| Crystal | Symmetry | Case | Method | Remark | Result |
|---|---|---|---|---|---|
| a-GaZnO (Ga:Zn = 2:1) | - | Zn atom (bonded to 4 O; to 5 O without the defect; 3.13 Å from the defect) at an O vacancy holding one H (charge -1; as H on metal; the missing O was bonded to 2 Ga and 2 Zn; nearest metals Ga at 1.1 Å, Ga at 1.7 Å, Zn at 2.5 Å, Ga at 3.2 Å and Zn at 3.4 Å) | HSE06 on r2SCAN geometries | such values missed their lab check; a learned potential made the glass; metals trap two of the electrons, and in HSE06 such forms are almost never as stable as charge +1; includes a lasting rearrangement of the glass | ⁶⁷Zn quadrupolar coupling constant C_Q -13.0 MHz |
| In-Ga-Zn oxide (amorphous, 5:1:3 metal atomic ratio) | - | Zn atom (bonded to 4 O; 3.92 Å from the defect) at an O vacancy (charge 0; the missing O was bonded to 3 In and 1 Zn; nearest metals Zn at 1.6 Å, In at 2.0 Å, In at 2.2 Å, In at 2.4 Å and In at 3.6 Å) | HSE06 on r2SCAN geometries | such values missed their lab check; a learned potential made the glass; it may ionize in a larger cell | ⁶⁷Zn quadrupolar coupling constant C_Q 16.9 MHz |
| underdense amorphous InGaZnO₄ of density 5.24 g/cm³ | - | O atom (neighbours Ga at 1.87 Å (which has 3 O), Ga at 2.01 Å (5 O), In at 2.02 Å (4 O); 3.29 Å from the defect) at an O vacancy (charge +1; the missing O was bonded to 1 Ga and 3 Zn; nearest metals Ga at 1.8 Å, Zn at 2.5 Å, Zn at 2.5 Å, Zn at 2.7 Å and Zn at 3.7 Å) | HSE06 on r2SCAN geometries | a learned potential made the glass; this form is never the stable one in HSE06 | local s spin magnetization inside the PAW sphere 0.006 electrons; p spin population ρp inside the atom's PAW sphere 0.042 electrons |
| (101) face of alpha-cristobalite SiO₂ carrying 4.9 hydroxyls per square nanometre as single silanols | - | F atom (bonded to B; F-B 1.37 Å; one of 2 alike) of intact adsorbed BF3, coverage 0.61 per nm² | r2SCAN+rVV10 | - | height relative to the topmost heavy atom of the surface before adsorption 1.1 Å |
| calcium- and tantalum-codoped wurtzite GaN, with 16.7% and 8.33% of cation sites occupied, respectively | - | stress-free, one quasi-random Ga36Ca8Ta4N48 cell | GGA-PBEsol | not checked against measurements | static dielectric tensor component ε11 = ε22 at constant strain (3 ∥ c) 11.66; clamped static relative permittivity along the c axis 13.25 |
| the reaction ScI3* + AlH2* → AlH2I* + ScI2* on Al/Sc-terminated Al3Sc(111) | - | - | harmonic transition-state theory on RPBE//rev-vdW-DF2 | - | log10 of the forward reaction rate per site in s⁻¹ at unit coverages and 200 °C -0.8; log10 of the forward reaction rate per site in s⁻¹ at unit coverages and 300 °C 1.5; log10 of the forward reaction rate per site in s⁻¹ at unit coverages and 400 °C 3.1; log₁₀(k_−1/s⁻¹), reverse step, per site with θ = 1 for each reacting adsorbate, T = 300 °C 9.9 |
| alpha-Ga₂O₃ | R3̄c | As substituting for Ga, charge +2 | HSE | - | As–O interatomic distance (3 closest O neighbours) 1.81 Å; As–O bond-stretching stiffness for each of the 3 O atoms closest to As 10.7 eV/Å²; interatomic distance r between As and its 4th–6th closest O atoms 1.90 Å; As–O stretching force constant for the 4th to 6th nearest O atoms 4.1 eV/Å² |
| substitutional W on the Ti site in amorphous TiSi | - | mean over sites | PBEsol on r2SCAN geometries | not checked against measurements; a learned potential made the glass; some hops differ from the host atom's; sites were chosen for an easy hop of the host's atom | E_bind to an adjacent Ti vacancy (> 0 for attraction) -0.02 eV; excess activation energy of vacancy-mediated hopping over Ti's own (hop barrier difference less vacancy binding) 0.44 eV |
| gas-phase reaction Ge(OMe)4 → GeH(OMe)3 + HCHO | - | - | PBE0-D3(BJ) | not checked against measurements | HTS − H_reactants at 298 K, single step 260.7 kJ mol⁻¹; entropy of activation at 298 K and 1 bar (one step) -1 J/(mol K) |
| rock salt GaN with Ge on 18.8% of the cation sites and compensating vacancies on 6.25% of the cation sites | - | stress-free, one quasi-random Ga36Ge9N48 cell | HSE06 on r2SCAN+rVV10 geometries | not checked against measurements | valence band offset relative to the wurtzite phase (anion-aligned) -0.51 eV; CBO with respect to the wurtzite phase (anion-aligned, positive if higher than in wurtzite) -0.86 eV |
| clean Si(001)-2×1, with one Ge atom just under the site | - | reaction SiH3CH3(g) → SiH2CH3* + H* (dissociative adsorption) at the two atoms of one dimer (bare Si and bare Si), 2.36 nm² cell | transition-state theory on HSE06-D3(BJ)//r2SCAN+rVV10 | r2SCAN+rVV10 missed its lab check on barriers | log10 of the rate constant in s⁻¹ from the adsorbed state at 800 °C 10.6; log10 of the rate constant in s⁻¹ from the adsorbed state at 1000 °C 10.9 |
| body-centered cubic Mo | - | Vac_{Mo}-mediated Mn_{Mo} diffusion, path: the lowest for long-range travel | GGA-PBEsol | a rival form or path lies close; this method missed its lab check | migration volume (positive if pressure raises the barrier) -1.0 Å3; biaxial strain sensitivity of the activation energy for migration, (110) plane, tension positive, signed minimum over orientations -30 meV/%; highest slope of migration energy vs. tensile biaxial strain in the (110) plane among hop orientations 61 meV/%; min. dE_m/dε over orientations (uniaxial stress ∥ [100], tensile ε > 0) 2 meV/%; maximum strain derivative of the migration barrier over orientations, uniaxial stress along [100] (tensile strain positive) 12 meV/% |
| Ia-3 phase of In₂O₃ with germanium incorporated at 3.12% of its indium sites (9.5×10²⁰ dopants per cm³) | - | periodic array of neutral dopants, site beside 6 O, at the undoped r2SCAN lattice, site symmetry -3, no spin-orbit coupling | HSE06 on r2SCAN geometries | not checked against measurements; another form is close in energy, and other methods may prefer it | penetration of the Fermi level into the rigid conduction band of the undoped host filled with as many electrons 1.201 eV; N(EF) of the undoped host with rigid bands filled to the same electron concentration 1.5e+21 per eV per cm³ |
| 2H-AlN | - | N vacancy defect, charge +2, spin 1/2, about C3v symmetry, nucleus: N with 4 Al at 1.82 to 1.93 Å, 3.17 Å from the atom with the most spin, mean of 3 alike | HSE | - | ¹⁴N A-tensor eigenvalue of smallest magnitude 1.56 MHz; intermediate-magnitude principal value of the ¹⁴N hyperfine tensor 1.57 MHz; largest-magnitude principal value of the ¹⁴N hyperfine tensor 4.12 MHz; core polarisation term of the ¹⁴N isotropic HFCC -0.73 MHz |
| reaction iPr-dad* → CH3CH(CH3)NCHCHNC(CH3)CH3* + H* on Al/Co-terminated CoAl(110) | - | iPr-dad: 1,4-diisopropyl-1,4-diazabutadiene | harmonic transition-state theory on r2SCAN+rVV10//rev-vdW-DF2 | the same calculation in rev-vdW-DF2 missed its lab check on barriers; the slab's lower magnetic state isn't used | log10 k_fwd (s⁻¹) at 200 °C 7.5; log10 k_fwd (s⁻¹) at 300 °C 8.4; log10 k_fwd (s⁻¹) at 400 °C 9.0; log₁₀(k_−1/s⁻¹), reverse step, per site with θ = 1 for each reacting adsorbate, T = 300 °C 5.5; log10 γ at 300 °C, γ = reaction probability per gas-surface collision 0.0 |
| Ir(111) with one Ir atom 4.4 Å below the surface replaced by H | - | H sits at the side of the vacancy, whose formation is included | BEEF-vdW on rescaled rev-vdW-DF2 geometries | the same calculation in rev-vdW-DF2 missed its lab check on pure metals | substitution energy (H taken from gaseous ½ H2, Ir returned to solid Ir) 2.23 eV |
| sapphire (Al₂O₃) | - | C substituting for Al neighboring N substituting for O, charge -2, atom: N with 1 C at 1.22 Å and 3 Al at 1.91 to 2.10 Å, part of the defect | HSE06 ΔSCF on r2SCAN geometries | such values missed their lab check | N 1s XPS chemical shift vs. N on the O site (q = -1) 2.92 eV |
| gas-phase dissociative electron attachment e⁻ + InMe2(vinyl) → InMe(vinyl)⁻ + CH3 | - | - | PBE0-D3(BJ)//ωB97X-D3(BJ) | not checked against measurements | thermochemical reaction threshold ΔE(0 K) 1.31 eV |
| clean (010) face of orthorhombic NiSi (Pnma, shortest axis b) | - | F atom (in F5W; bonded to W, and to Si of the surface) of reacted WF6 (split into F5W (on Si) and F (on Si)), coverage 0.89 per nm² | r2SCAN ΔSCF on r2SCAN+rVV10 geometries | its lab check passed, but had no case like this; the thin slab distorts; the surface is metastable, as it has a lower form; other products may be lower | fluorine 1s electron binding energy below the Fermi level after calibration against a single experimental peak 686.08 eV |
| CH2CH adsorbed on Al-terminated Al3Ta(110) | - | - | r2SCAN+rVV10//rev-vdW-DF2 | the same calculation in rev-vdW-DF2 missed its lab check | ΔE_form (ref. CH₄(g) and H₂(g)) 2.46 eV |
| gas-phase dissociative electron attachment e⁻ + HfCl3(NMe2) → HfCl3⁻ + NMe2 | - | - | r2SCAN-D4//ωB97X-D3(BJ) | not checked against measurements | thermochemical reaction threshold ΔE(0 K) 2.92 eV |
| fluorosilicate glass (SiOF) with 7% F (modelled as Si36F8O68) | - | one He atom, at one cell's lowest site, centred 3.16 Å from the nearest atom of the undisturbed glass, closest contact He to O 3.16 Å, at rest | r2SCAN+rVV10 | the glass is a bond-switching model | atoms-in-molecules (AIM) charge on helium -0.01 e; maximum atomic displacement of the glass 0.01 Å; distortion energy of the glass matrix 0.00 eV |
| Ir(CH₂CHCH)* → Ir* + CH₂CHCH* on the Si-terminated IrSi(011) surface (b < a < c) | - | - | harmonic transition-state theory on optB88-vdW//rev-vdW-DF2 | the same calculation in rev-vdW-DF2 missed its lab check on barriers; the surface itself rearranges | log10 k_fwd (s⁻¹) at 200 °C 2.6; log10 k_fwd (s⁻¹) at 300 °C 4.4; log10 k_fwd (s⁻¹) at 400 °C 5.7; log₁₀(k_−1/s⁻¹), reverse step, per site with θ = 1 for each reacting adsorbate, T = 300 °C 6.1 |
| reaction Ru(EtCp)* + O* → Ru(cyclo[C(CHCH3)CHCHCHCH])* + OH* on Ru(10-11) | - | - | rev-vdW-DF2 | this method missed its lab check; the barrier may be too low, as DFT didn't follow the whole path | reaction barrier referenced to the separately adsorbed reactants 1.46 eV |